Computed values

r2SCAN on r2SCAN+rVV10 geometries gives a vacuum-separated HfO₂ (1̄11) slab containing 6 cation layers and constructed from the monoclinic structure (space group P21/c) (bare, doped with 1 La for Hf and 1 F for O per 44 Å² cell, dopants in the second cation layer) (remark: not checked against measurements) a solution energy (taking up hexagonal La2O3 and HF and giving off monoclinic HfO2 and H2O) of 0.185 eV per La and a doping-induced shift of the dopant-side vacuum level relative to the far-side vacuum level of 0.48 eV.